Relaxed structures from a DFT study of Sn on Si's site next to Zn on Si's site in Si (Fd-3m)

They can include metastable forms and reference structures, such as a clean host or a free molecule. Learned potentials proposed many of the starting structures, and made any amorphous part.

A periodic cell (Si254SnZn, charge -1, net moment 1 μB), relaxed in DD-r2SCAN (8.5% exact exchange):
256
Lattice="-10.8755 10.8755 10.8755 10.8755 -10.8755 10.8755 10.8755 10.8755 -10.8755" pbc="T T T"
Si 9.516 9.518 -9.516
Si 10.883 8.164 -8.157
Si 9.525 6.808 -6.798
Si 5.441 5.442 -5.436
Si 10.878 5.439 -5.439
Si 8.147 8.158 -5.449
Si 8.155 13.593 -5.44
Si 5.435 16.292 -5.418
Si 4.081 4.093 -4.063
Si 9.519 4.079 -4.078
Si 6.797 6.8 -4.078
Si 12.234 6.794 -4.079
Si 9.501 9.514 -4.095
Si 6.786 12.234 -4.088
Si 4.08 14.937 -4.063
Si 5.441 2.72 -2.714
Si 10.878 2.717 -2.718
Si 16.315 2.725 -2.717
Si 2.718 5.447 -2.71
Si 8.155 5.437 -2.719
Si 13.599 5.425 -2.731
Si 5.437 8.158 -2.718
Si 10.856 8.159 -2.74
Si 2.716 10.874 -2.718
Si 8.14 10.873 -2.738
Si 5.435 13.583 -2.71
Si 2.72 16.294 -2.702
Si 4.077 1.36 -1.359
Si 14.954 1.363 -1.36
Si 6.797 4.078 -1.356
Si 12.234 4.078 -1.362
Si 4.077 6.803 -1.353
Si 9.517 6.794 -1.362
Si 14.917 6.798 -1.359
Si 6.797 9.516 -1.36
Si 12.216 9.495 -1.382
Si 4.077 12.227 -1.353
Si 9.49 12.236 -1.385
Si 6.794 14.954 -1.359
Si 9.526 1.358 -1.349
Si 1.36 14.944 -1.349
Si 10.883 0 0.008
Si 16.311 0.003 0.002
Si 2.717 2.72 -0.001
Si 8.147 2.707 0.002
Si 13.596 2.724 0
Si 5.437 5.439 0.002
Si 10.856 5.416 0.003
Si 13.534 8.142 -0.014
Si 2.715 8.159 0.002
Si 8.159 8.155 -0.002
Si 5.438 10.872 0.003
Si 10.843 10.869 -0.049
Si 2.719 13.587 0.008
Si 8.152 13.596 -0.003
Si 0.011 16.322 0.002
Si 12.216 6.774 1.338
Si 4.078 -1.36 1.36
Si 9.516 -1.36 1.361
Si 14.954 -1.359 1.359
Si 1.363 1.355 1.36
Si 6.79 1.352 1.361
Si 12.239 1.363 1.361
Si 17.673 1.363 1.359
Si -1.35 4.068 1.361
Si 4.076 4.078 1.36
Si 9.501 4.062 1.358
Si 14.953 4.086 1.36
Si 1.355 6.797 1.359
Si 6.797 6.797 1.359
Si 4.077 9.516 1.359
Si 9.518 9.515 1.359
Si 1.356 12.23 1.361
Si 6.796 12.236 1.36
Si -1.343 14.969 1.357
Si 4.078 14.953 1.361
Si 1.367 17.679 1.361
Si 5.435 -2.717 2.722
Si 10.874 -2.72 2.721
Si 2.721 -0.002 2.72
Si 8.156 -0.002 2.721
Si 13.596 0.001 2.717
Si 19.031 0.002 2.717
Si 0.006 2.712 2.718
Si 5.43 2.711 2.719
Si 10.875 2.719 2.72
Si 16.313 2.724 2.717
Si -2.707 5.425 2.714
Si 2.716 5.438 2.717
Si 8.14 5.418 2.717
Si 13.595 5.447 2.719
Si 10.843 8.108 2.713
Si -0.005 8.157 2.717
Si 5.438 8.159 2.716
Si 2.717 10.873 2.717
Si 8.155 10.872 2.716
Si -0.001 13.594 2.719
Si 5.438 13.595 2.721
Si -2.7 16.33 2.717
Si 2.72 16.314 2.721
Si 4.079 -4.079 4.082
Si 9.514 -4.08 4.081
Si 14.953 -4.078 4.079
Si 1.363 -1.358 4.082
Si 6.797 -1.361 4.082
Si 12.239 -1.36 4.074
Si 17.666 -1.358 4.071
Si -1.358 1.358 4.078
Si 4.076 1.355 4.082
Si 9.518 1.359 4.077
Si 14.952 1.362 4.074
Si -4.076 4.078 4.079
Si 1.361 4.076 4.078
Si 6.786 4.068 4.077
Si 12.238 4.082 4.075
Si -1.359 6.794 4.079
Si 4.077 6.804 4.071
Si 9.49 6.771 4.079
Si -4.056 9.495 4.098
Si 1.356 9.518 4.074
Si 6.796 9.516 4.08
Si -1.363 12.231 4.075
Si 4.078 12.23 4.074
Si -4.053 14.98 4.079
Si 1.359 14.952 4.077
Si 12.157 9.394 4.156
Si 5.44 -5.436 5.444
Si 2.721 -2.719 5.443
Si 8.155 -2.721 5.444
Si 13.592 -2.72 5.439
Si 0 0 5.438
Si 5.437 -0.002 5.443
Si 10.882 -0.001 5.431
Si 16.305 0 5.43
Si 2.718 2.718 5.438
Si 8.155 2.716 5.436
Si 13.594 2.719 5.438
Si 0.001 5.439 5.435
Si 5.435 5.446 5.426
Si 10.874 5.432 5.44
Si 2.719 8.164 5.43
Si 8.152 8.153 5.439
Si -0.001 10.876 5.438
Si 5.438 10.877 5.439
Si -2.714 13.596 5.44
Si 2.72 13.588 5.431
Si 13.6 8.108 5.47
Si -2.698 8.159 5.457
Si -5.39 10.869 5.471
Si 10.861 10.862 5.452
Si 9.515 -6.796 6.799
Si 6.787 -4.068 6.812
Si 12.232 -4.08 6.799
Si 4.077 -1.359 6.805
Si 9.526 -1.358 6.787
Si 14.952 -1.36 6.797
Si 1.363 1.356 6.801
Si 6.8 1.36 6.797
Si 12.236 1.359 6.795
Si -1.36 4.079 6.794
Si 4.08 4.093 6.781
Si 9.515 4.075 6.798
Si -4.075 6.794 6.797
Si 1.36 6.808 6.788
Si 6.794 6.797 6.798
Si 12.234 6.771 6.823
Si -6.797 9.515 6.795
Si -1.343 9.514 6.812
Si 4.078 9.518 6.797
Si 9.501 9.513 6.812
Si -4.053 12.236 6.823
Si 1.359 12.233 6.795
Si 6.798 12.238 6.799
Si 4.076 14.944 6.787
Si 8.168 -0.005 8.145
Si 5.435 2.738 8.135
Si 2.72 5.454 8.138
Si 8.152 -5.434 8.161
Si 5.428 -2.709 8.183
Si 10.869 -2.721 8.158
Si 2.719 -0.001 8.166
Si -0.002 2.72 8.151
Si 10.877 2.716 8.158
Si -2.719 5.437 8.158
Si 8.156 5.439 8.157
Si -5.436 8.155 8.154
Si 0.011 8.159 8.166
Si 5.436 8.157 8.158
Si 10.874 8.153 8.161
Si -8.154 10.872 8.158
Si -2.7 10.874 8.174
Si 2.72 10.878 8.158
Si 8.147 10.876 8.166
Si 9.514 -9.513 9.515
Si 6.787 -6.782 9.526
Si 12.232 -6.796 9.515
Si 9.501 -4.068 9.526
Si 12.231 -1.361 9.516
Si 6.796 -1.323 9.517
Si 4.099 1.378 9.493
Si 9.516 1.36 9.513
Si 1.358 4.104 9.491
Si 6.8 4.077 9.513
Si -6.797 6.797 9.516
Si -1.36 6.8 9.516
Si 4.078 6.797 9.516
Si 9.515 6.797 9.519
Si -9.518 9.516 9.517
Si -4.078 9.516 9.516
Si 1.367 9.517 9.523
Si 6.791 9.516 9.522
Si 2.724 2.751 10.827
Si 10.874 -10.874 10.875
Si 8.155 -8.151 10.873
Si 5.428 -5.412 10.885
Si 10.869 -5.436 10.873
Si 8.13 -2.709 10.885
Si 10.87 -0.002 10.876
Si 5.452 0.06 10.861
Si 8.178 2.738 10.878
Si -5.44 5.439 10.877
Si -0.002 5.442 10.872
Si 5.439 5.435 10.874
Si -8.154 8.159 10.875
Si -2.72 8.158 10.877
Si 2.722 8.156 10.879
Si 8.155 8.157 10.877
Si -5.441 10.872 10.875
Zn 4.276 -1.558 12.037
Si 1.281 1.437 12.114
Si 9.508 -1.359 12.236
Si 6.82 1.378 12.214
Si -1.375 4.093 12.232
Si 4.078 4.076 12.235
Si -4.085 6.803 12.236
Si 1.358 6.797 12.236
Si 6.797 6.797 12.235
Si 6.796 -4.078 12.272
Sn 2.755 -0.037 13.558
Si 8.147 -0.001 13.594
Si -0.015 2.733 13.581
Si 5.486 2.751 13.589
Si -2.729 5.447 13.595
Si 2.722 5.438 13.591
Si 5.434 8.156 13.591
Si 5.452 -2.733 13.655
Si -1.352 1.352 14.946
Si 1.367 4.071 14.946
Si 4.099 -4.102 14.973
Si 4.199 1.437 15.032
Si -4.077 4.08 14.957
Si -2.712 2.715 16.31
Si 2.732 2.733 16.328
Si 0.003 5.431 16.31
Si 1.367 1.352 17.665
Si 0.003 2.715 19.025

A periodic cell (Si254SnZn, charge -2), relaxed in DD-r2SCAN (8.5% exact exchange):
256
Lattice="-10.8755 10.8755 10.8755 10.8755 -10.8755 10.8755 10.8755 10.8755 -10.8755" pbc="T T T"
Si 8.163 10.874 -8.158
Si 10.863 8.154 -8.128
Si 9.501 6.803 -6.781
Si 6.8 9.517 -6.797
Si 10.875 5.438 -5.436
Si 16.303 5.429 -5.427
Si 8.145 8.157 -5.422
Si 5.438 10.873 -5.439
Si 10.865 10.867 -5.427
Si 9.516 4.08 -4.077
Si 14.957 4.068 -4.066
Si 6.789 6.799 -4.07
Si 12.241 6.804 -4.086
Si 4.077 9.516 -4.077
Si 9.505 9.521 -4.066
Si 6.796 12.234 -4.077
Si 5.428 2.729 -2.727
Si 10.874 2.717 -2.716
Si 16.31 2.713 -2.709
Si 2.717 5.434 -2.717
Si 8.154 5.438 -2.716
Si 13.593 5.439 -2.722
Si 5.431 8.156 -2.712
Si 10.876 8.156 -2.722
Si 2.718 10.877 -2.718
Si 8.149 10.874 -2.709
Si 5.44 13.594 -2.72
Si 4.105 1.362 -1.36
Si 9.512 1.363 -1.359
Si 14.953 1.354 -1.352
Si 1.365 4.07 -1.352
Si 6.8 4.075 -1.359
Si 12.236 4.082 -1.36
Si 4.076 6.793 -1.355
Si 9.518 6.8 -1.36
Si 6.791 9.516 -1.352
Si 4.077 12.238 -1.359
Si 1.359 14.957 -1.358
Si 4.141 17.589 -1.443
Si 1.368 9.516 -1.349
Si 5.465 0.029 -0.006
Si 10.867 -0.001 0.002
Si 16.315 -0.002 0.003
Si 2.721 2.701 0.004
Si 8.182 2.745 0.011
Si 13.592 2.719 0.002
Si 0 5.434 0
Si 5.436 5.43 0.002
Si 10.889 5.452 0.002
Si 2.722 8.154 0.005
Si 8.155 8.155 0.002
Si -0.001 10.877 0.001
Si 5.434 10.878 0.003
Si 2.719 13.598 0.002
Si 6.815 1.379 1.324
Si 9.503 -1.358 1.361
Si 14.953 -1.36 1.359
Si 1.357 1.362 1.388
Si 12.23 1.359 1.359
Si 17.675 1.359 1.361
Si 4.078 4.066 1.361
Si 9.536 4.1 1.357
Si 14.952 4.079 1.36
Si 1.362 6.793 1.359
Si 6.795 6.793 1.359
Si 12.243 6.806 1.36
Si -1.36 9.516 1.36
Si 4.076 9.517 1.359
Si 9.515 9.516 1.36
Si 1.358 12.238 1.36
Si 6.796 12.239 1.361
Si 4.076 14.966 1.359
Si 1.274 17.589 1.424
Si -1.349 20.39 1.358
Zn 4.238 -1.198 1.521
Si 5.465 -2.726 2.748
Si 10.867 -2.717 2.719
Si 16.315 -2.716 2.717
Si 2.71 0.029 2.748
Si 8.134 -0.003 2.717
Si 13.59 -0.006 2.713
Si -0.01 2.729 2.71
Si 5.434 2.697 2.717
Si 10.871 2.719 2.721
Si 16.314 2.717 2.718
Si 2.719 5.43 2.719
Si 8.156 5.435 2.721
Si 13.594 5.438 2.721
Si 0.005 8.156 2.714
Si 5.43 8.154 2.713
Si 10.875 8.157 2.721
Si -2.722 10.874 2.721
Si 2.72 10.878 2.717
Si 8.153 10.877 2.718
Si -0.003 13.594 2.723
Si 5.435 13.602 2.718
Si -2.72 16.312 2.723
Si 2.715 16.302 2.748
Si 4.105 -4.079 4.081
Si 9.512 -4.079 4.083
Si 14.953 -4.072 4.073
Si 6.815 -1.395 4.098
Si 12.23 -1.361 4.078
Si 1.357 -1.332 4.081
Si 14.953 1.347 4.066
Si -1.355 1.361 4.08
Si 4.042 1.379 4.098
Si 9.505 1.351 4.071
Si -4.079 4.079 4.078
Si 1.358 4.075 4.082
Si 6.788 4.069 4.071
Si 12.233 4.075 4.078
Si -1.353 6.799 4.072
Si 4.076 6.793 4.078
Si 9.512 6.796 4.078
Si -4.08 9.517 4.083
Si 1.365 9.516 4.074
Si 6.783 9.516 4.066
Si -1.36 12.234 4.079
Si 4.078 12.239 4.079
Si 1.364 14.94 4.095
Si -4.08 14.955 4.079
Si 10.874 -5.435 5.437
Si 16.31 -5.429 5.432
Si 2.721 -2.716 5.42
Si 13.592 -2.718 5.438
Si 5.434 -0.003 5.417
Si 10.871 0.001 5.439
Si -2.718 2.718 5.437
Si 8.153 2.716 5.436
Si 13.595 2.7 5.419
Si -5.436 5.436 5.439
Si 0.002 5.438 5.437
Si 5.438 5.435 5.439
Si 10.876 5.439 5.44
Si -2.705 8.157 5.428
Si 2.719 8.155 5.438
Si 8.136 8.159 5.419
Si -5.441 10.874 5.446
Si 0.008 10.874 5.432
Si 5.435 10.877 5.436
Si -2.721 13.593 5.44
Si 8.182 -2.708 5.465
Si 2.728 2.745 5.465
Si 2.718 13.584 5.453
Si 9.516 -6.796 6.799
Si 14.957 -6.786 6.788
Si 6.8 -4.079 6.795
Si 12.236 -4.08 6.801
Si 4.079 -1.358 6.786
Si 9.536 -1.363 6.819
Si 1.358 1.363 6.794
Si 6.788 1.351 6.788
Si 12.233 1.358 6.795
Si -1.36 4.08 6.799
Si 4.074 4.1 6.819
Si 9.513 4.076 6.796
Si 14.95 4.051 6.771
Si -4.064 6.803 6.784
Si 1.357 6.8 6.801
Si 6.795 6.796 6.795
Si 12.235 6.798 6.801
Si -6.8 9.514 6.809
Si -1.349 9.521 6.788
Si 4.077 9.516 6.798
Si 9.488 9.513 6.771
Si -4.078 12.236 6.803
Si 1.36 12.228 6.805
Si 6.795 12.235 6.799
Si 5.436 -2.717 8.15
Si 2.719 -0.001 8.15
Si 13.605 5.405 8.125
Si -5.411 8.154 8.146
Si 10.842 8.169 8.125
Si -2.71 10.867 8.148
Si 10.875 -8.155 8.158
Si 8.154 -5.435 8.157
Si 10.889 -2.718 8.172
Si 8.156 0.001 8.154
Si 0.002 2.717 8.157
Si 5.438 2.719 8.154
Si 10.876 2.721 8.159
Si -2.718 5.438 8.158
Si 8.157 5.439 8.159
Si 2.719 5.453 8.172
Si -0.005 8.156 8.159
Si 5.438 8.157 8.158
Si 2.717 10.87 8.164
Si 8.156 10.879 8.156
Si 12.15 9.58 9.433
Si 9.501 -9.5 9.523
Si 6.789 -6.79 9.519
Si 4.077 -4.074 9.512
Si 9.518 -4.08 9.519
Si 1.362 -1.36 9.512
Si 6.795 -1.361 9.513
Si -1.353 1.352 9.518
Si 4.076 1.359 9.513
Si 9.512 1.358 9.515
Si -4.064 4.064 9.523
Si 1.357 4.082 9.519
Si 6.795 4.075 9.515
Si -1.369 6.804 9.524
Si 4.078 6.807 9.526
Si 9.519 6.798 9.518
Si -4.077 9.544 9.516
Si 1.354 9.516 9.521
Si 6.799 9.516 9.516
Si 10.863 -10.847 10.873
Si 8.145 -8.142 10.876
Si 5.431 -5.431 10.875
Si 2.722 -2.715 10.874
Si 8.155 -2.718 10.875
Si 0.005 -0.006 10.875
Si 5.43 -0.006 10.873
Si -2.705 2.708 10.876
Si 2.719 2.719 10.875
Si 8.136 2.7 10.878
Si -5.41 5.427 10.874
Si -0.005 5.439 10.876
Si 5.438 5.438 10.877
Si 10.842 5.406 10.888
Sn -8.087 8.227 10.947
Si -2.738 8.16 10.879
Si 2.716 8.161 10.88
Si 8.16 8.158 10.878
Si 9.505 -6.786 12.24
Si 6.791 -4.072 12.236
Si 4.076 -1.36 12.236
Si 6.783 1.347 12.236
Si 1.365 1.354 12.236
Si -1.349 4.068 12.24
Si 4.077 4.079 12.235
Si 9.488 4.051 12.232
Si 1.354 6.801 12.235
Si 6.799 6.797 12.236
Si -4.077 6.796 12.263
Si 8.149 -5.429 13.593
Si 5.434 -2.716 13.598
Si 2.72 -0.002 13.598
Si 0.008 2.713 13.593
Si 5.435 2.717 13.596
Si -2.71 5.429 13.586
Si 2.717 5.444 13.589
Si 1.36 4.086 14.948
Si 4.077 -4.079 14.958
Si 1.358 -1.36 14.958
Si -1.36 1.36 14.954
Si 4.078 1.359 14.958
Si -4.078 4.083 14.956
Si 2.719 -2.717 16.318
Si -0.003 0.003 16.314
Si -2.721 2.721 16.313
Si 2.718 2.734 16.303
Si 1.364 1.375 17.659
Si 2.715 0.028 19.022

A periodic cell (Si254SnZn), relaxed in r2SCAN:
256
Lattice="-10.8885 10.8885 10.8885 10.8885 -10.8885 10.8885 10.8885 10.8885 -10.8885" pbc="T T T"
Si 9.527 9.529 -9.527
Si 10.896 8.175 -8.167
Si 9.539 6.818 -6.805
Si 6.806 14.968 -6.803
Si 8.156 8.168 -5.457
Si 5.448 5.452 -5.444
Si 8.166 13.607 -5.446
Si 5.446 16.304 -5.417
Si 4.093 4.088 -4.078
Si 9.533 4.085 -4.081
Si 14.971 4.082 -4.084
Si 6.805 6.81 -4.082
Si 12.247 6.804 -4.086
Si 9.509 9.527 -4.103
Si 6.792 12.249 -4.094
Si 4.083 14.951 -4.065
Si 10.861 8.164 -2.751
Si 5.448 2.722 -2.714
Si 16.334 2.73 -2.718
Si 2.719 5.445 -2.72
Si 8.163 5.443 -2.723
Si 13.607 5.443 -2.722
Si 5.442 8.167 -2.721
Si 2.72 10.886 -2.721
Si 8.145 10.885 -2.744
Si 5.442 13.597 -2.711
Si 2.725 16.31 -2.7
Si 4.082 1.362 -1.357
Si 14.973 1.363 -1.361
Si 6.805 4.084 -1.356
Si 12.247 4.079 -1.362
Si 4.083 6.805 -1.36
Si 9.525 6.801 -1.365
Si 6.803 9.527 -1.361
Si 12.219 9.51 -1.399
Si 4.081 12.241 -1.353
Si 9.493 12.255 -1.394
Si 6.8 14.973 -1.361
Si 9.539 1.36 -1.347
Si 14.939 6.82 -1.346
Si 1.361 14.96 -1.347
Si 10.84 10.877 -0.061
Si -0.002 0.003 0.001
Si 10.896 -0.001 0.009
Si 16.333 0.003 0
Si 2.719 2.724 0.001
Si 8.156 2.708 0.002
Si 13.612 2.724 0
Si 5.442 5.444 0.002
Si 10.861 5.415 -0.001
Si 2.719 8.165 0
Si 8.164 8.162 -0.004
Si 13.515 8.169 0.004
Si -0.002 10.886 0
Si 5.443 10.885 0.003
Si 2.722 13.602 0.009
Si 8.158 13.611 -0.004
Si 0.013 16.343 0.002
Si 12.219 6.767 1.344
Si 4.084 -1.362 1.363
Si 9.528 -1.361 1.364
Si 14.972 -1.36 1.361
Si 1.361 1.36 1.362
Si 6.798 1.352 1.364
Si 12.253 1.363 1.364
Si 17.694 1.363 1.36
Si -1.361 4.082 1.362
Si 4.081 4.083 1.362
Si 9.509 4.063 1.361
Si 14.969 4.086 1.364
Si 1.358 6.804 1.36
Si 6.803 6.804 1.362
Si -1.364 9.53 1.364
Si 4.082 9.526 1.361
Si 9.523 9.525 1.359
Si 1.359 12.245 1.364
Si 6.802 12.251 1.362
Si -1.341 14.99 1.361
Si 4.083 14.971 1.364
Si 1.369 17.701 1.364
Si 5.445 -2.723 2.726
Si 10.886 -2.722 2.726
Si 2.722 -0.001 2.724
Si 8.165 -0.002 2.725
Si 13.611 0.001 2.722
Si 19.054 0.002 2.72
Si 0 2.721 2.723
Si 5.435 2.714 2.722
Si 10.888 2.72 2.723
Si 16.332 2.724 2.721
Si -2.722 5.443 2.726
Si 2.72 5.445 2.72
Si 8.145 5.421 2.719
Si 13.609 5.447 2.724
Si 10.84 8.105 2.711
Si -0.002 8.166 2.721
Si 5.443 8.169 2.719
Si -2.726 10.89 2.724
Si 2.721 10.888 2.722
Si 8.161 10.883 2.718
Si 0.001 13.611 2.723
Si 5.444 13.612 2.726
Si 2.724 16.333 2.725
Si -2.7 16.354 2.719
Si 4.085 -4.084 4.086
Si 9.527 -4.086 4.087
Si 14.971 -4.08 4.085
Si 1.365 -1.359 4.085
Si 6.806 -1.363 4.086
Si 12.25 -1.361 4.083
Si 17.686 -1.359 4.075
Si -1.361 1.36 4.082
Si 4.08 1.357 4.085
Si 9.528 1.359 4.083
Si 14.969 1.363 4.08
Si 1.362 4.082 4.082
Si 6.792 4.071 4.083
Si 12.25 4.082 4.083
Si -1.358 6.804 4.086
Si 4.081 6.812 4.075
Si 9.493 6.772 4.089
Si 14.989 6.767 4.114
Si -4.045 9.51 4.114
Si 1.359 9.53 4.08
Si 6.802 9.528 4.085
Si -1.361 12.249 4.083
Si 4.083 12.249 4.083
Si 9.537 12.236 4.07
Si -4.05 15.005 4.089
Si 1.362 14.971 4.083
Si 12.181 9.366 4.152
Si 2.724 -2.722 5.447
Si 13.607 -2.722 5.446
Si -0.001 0 5.443
Si 5.444 -0.002 5.447
Si 10.889 0 5.444
Si 16.324 -0.001 5.437
Si 2.721 2.722 5.443
Si 8.166 2.72 5.442
Si 13.61 2.72 5.445
Si 0.003 5.444 5.442
Si 10.885 5.436 5.448
Si 5.442 5.454 5.431
Si 2.722 8.175 5.437
Si 8.158 8.162 5.445
Si 0.001 10.889 5.445
Si 5.444 10.891 5.446
Si 10.887 10.877 5.446
Si -2.714 13.613 5.448
Si 2.722 13.61 5.444
Si 0.002 16.333 5.442
Si 5.446 -5.441 5.452
Si 8.163 -2.724 5.452
Si 13.622 8.105 5.493
Si -2.693 8.164 5.472
Si -5.383 10.877 5.493
Si 9.527 -6.806 6.806
Si 6.795 -4.073 6.822
Si 12.246 -4.086 6.806
Si 4.08 -1.358 6.809
Si 9.528 -1.361 6.805
Si 14.969 -1.361 6.805
Si 1.361 1.36 6.805
Si 6.806 1.363 6.802
Si 12.25 1.359 6.805
Si -1.363 4.085 6.8
Si 4.083 4.101 6.785
Si 9.525 4.077 6.808
Si -4.079 6.801 6.808
Si 1.361 6.818 6.794
Si 6.8 6.805 6.807
Si 12.244 6.772 6.84
Si -6.803 9.525 6.81
Si -1.341 9.527 6.824
Si 4.083 9.529 6.805
Si 9.522 9.517 6.811
Si 1.362 12.248 6.805
Si -4.05 12.255 6.84
Si 6.808 12.252 6.806
Si 5.446 2.749 8.138
Si 2.725 5.465 8.144
Si 8.16 -5.439 8.172
Si 5.428 -2.707 8.194
Si 10.88 -2.724 8.17
Si 2.72 0.001 8.17
Si 8.167 0.003 8.166
Si -0.003 2.725 8.158
Si 10.891 2.72 8.167
Si -2.721 5.443 8.17
Si 8.167 5.447 8.166
Si -5.44 8.162 8.169
Si 0.013 8.168 8.177
Si 5.443 8.168 8.167
Si 10.888 8.162 8.175
Si -8.162 10.883 8.172
Si -2.7 10.885 8.188
Si 2.724 10.89 8.168
Si 8.165 10.891 8.168
Si 0.002 13.607 8.167
Si 9.527 -9.525 9.525
Si 6.795 -6.789 9.538
Si 12.246 -6.806 9.525
Si 9.511 -4.073 9.538
Si 12.247 -1.363 9.527
Si 6.791 -1.329 9.542
Si 4.1 1.391 9.49
Si 9.531 1.363 9.527
Si 1.355 4.117 9.494
Si 6.809 4.085 9.524
Si -6.806 6.804 9.53
Si -1.363 6.81 9.528
Si 4.083 6.807 9.527
Si 9.526 6.805 9.533
Si -9.529 9.528 9.531
Si -4.083 9.527 9.53
Si 1.369 9.529 9.535
Si 6.805 9.527 9.528
Si 2.733 2.77 10.828
Si 8.163 -8.159 10.887
Si 5.428 -5.417 10.905
Si 10.88 -5.441 10.887
Si 8.139 -2.707 10.904
Si 5.441 0.095 10.892
Si 8.195 2.749 10.887
Si -5.446 5.444 10.891
Si 5.448 5.446 10.885
Si 0 5.452 10.885
Si -8.163 8.169 10.89
Si -2.723 8.167 10.891
Si 2.725 8.167 10.892
Si 8.166 8.168 10.89
Si -5.447 10.885 10.89
Zn 4.311 -1.59 12.022
Si 1.293 1.429 12.089
Si 6.843 1.391 12.233
Si -1.366 4.088 12.24
Si 4.085 4.087 12.248
Si -4.084 6.805 12.25
Si 6.79 -4.069 12.282
Si 1.359 6.808 12.251
Si 6.806 6.807 12.25
Sn 2.746 -0.025 13.587
Si -0.002 2.723 13.6
Si 5.505 2.77 13.6
Si -2.724 5.445 13.613
Si 2.727 5.449 13.606
Si 5.441 8.167 13.607
Si 5.441 -2.719 13.707
Si 4.244 1.429 15.04
Si -4.081 4.083 14.975
Si 1.374 4.073 14.958
Si -2.714 2.718 16.329
Si 2.733 2.723 16.335
Si 0.004 5.435 16.329
Si 1.374 1.347 17.685
Si 0.004 2.718 19.047
